Compound & Case & Theory & Remark & avg. bond length (stretching bonds) [angstrom] \\
\hline
hydroxylated (101) face of α-cristobalite SiO$_{2}$ with 4.9 OH nm⁻² present as single silanols & band of the antisymmetric C-H stretch of CH2 bonded to C and O (the lower in wavenumber of 2 such; one mode per cell) at the reacting site after the step O-HfCl3* + glycol → O-HfCl2(OCH2CH2OH)* + HCl (earlier: HfCl4 binds at O-H and loses Cl as HCl), simulation cell of 1.6 nm² & rev-vdW-DF2 & the product may have lower forms & 1.105 \\
β-Si3N4(10-10) with 4.5 NH2 and 4.5 NH per nm² & band of the antisymmetric N-C stretch of CH3 bonded to N (3 modes per cell) at the reacting site after the step N-H* + Hf(NMe2)4 → N-Hf(NMe2)3* + HNMe2, 1.3 nm² cell & GGA-PBEsol & the product may have lower forms & 1.441 \\
dimerized Si(100) slab (2×1 reconstruction, one terminal H per dimer atom) & band of the C-C stretch of CH3 bonded to C (mixed with the rock of CH3 bonded to C; the highest in wavenumber of 3 such; one mode per cell) at the reacting site after the step Si-H* + Hf(NEtMe)4 → Si-Hf(NEtMe)3* + HNEtMe, simulation cell of 1.2 nm² & rev-vdW-DF2 & the product may have lower forms & 1.531 \\